Simulation summary

Crystal  Symmetry  System  Theory  Remark  Result  measured
CrB-type BNb  -  -0.8% biaxial strain in the (001) plane  HSE06  -  calculated band gap Eg 0.00 eV  unstrained BNb (B_f, Cmcm): band gap = 0 eV (a metal, no gap)
half-Heusler AsIrTi  -  at 2 GPa  GGA-PBEsol  without LO-TO splitting  top zone-centre optical mode 261 cm-1  -
Cl4CuSc  I-4, #82  -  GGA-PBEsol  doubtful: it relaxed to a cell whose proportions differ from the given one's by over 8%  mean electronic dielectric constant ε∞ 3.713; directionally averaged long-wavelength refractive index 1.927; birefringence Δn (ne − no) 0.118  -
Br5IMgTh  Cm, #8  -  rVV10  -  enthalpy of formation -1.81 eV per atom  -
CuInPdTi  F-43m, #216  -  PET-OMat-S (machine-learned potential)  -  volume 16.1 Å^3/atom  -
CuYZr2  P4mm, #99  -  MACE-MPA-0 (machine-learned potential)  without LO-TO splitting  top zone-centre optical mode 166 cm-1  -
AgMgNaS4Sn  I-4, #82  +2.4% uniaxial strain along [001]  HSE06  -  calculated lowest direct bandgap 2.605 eV  -
Ca2Co4Ge4LuY  C2/m, #12  -  N12  -  volume 17.5 Å^3/atom  -
AlNaS4Sn  I-4, #82  -  r2SCAN+SOC  -  calculated lowest direct bandgap 3.269 eV  -
CdCsF6RbZn  F-43m, #216  -  GGA-PBEsol  -  Hill shear modulus 30.37 GPa; polycrystalline Young's modulus (Hill) 79.58 GPa; maximum zone-centre phonon frequency ω_max of the modelled cell 468.3 cm-1; energy of mixing ΔE_mix (reference states: Rb2CdZnF6 and Cs2CdZnF6, both in space group Fm-3m) 1.930 meV atom⁻¹; VRH Poisson's ratio 0.310; longitudinal wave speed cL in a polycrystal 4.532 km/s  -
Ni2AuGa  P4/mmm  -1.2% biaxial strain in the (001) plane  WC  -  volume 12.9 Å^3/atom  -
AuIn  P4/nmm, #129  -  r²SCAN  -  density of states within about 0.4 eV of the Fermi energy 0.291 states/eV per atom  -